According to r2SCAN+rVV10, stibioclaudetite (SbAsO3) (P21/c) has a bulk modulus of 24 GPa.
At the r2SCAN level, orthorhombic CuGeAsTe (#29) shows a bulk modulus of 62 GPa.
According to r2SCAN, wurtzite-derived Zn2PN3 has a bulk modulus of 195 GPa.
According to r2SCAN, NiRh3B3 (Pnma) has a bulk modulus of 300 GPa.
According to r2SCAN, orthorhombic Sn11RuO24 (#47) has a bulk modulus of 211 GPa.
According to r2SCAN+rVV10, trigonal Ba3P6O6N8 (#147) has a bulk modulus of 100 GPa.
According to r2SCAN+rVV10, tetragonal Cu3GaS4 (#121) has a bulk modulus of 92 GPa.
According to r2SCAN, cubic NaAcAu2 (#225) has a bulk modulus of 54 GPa.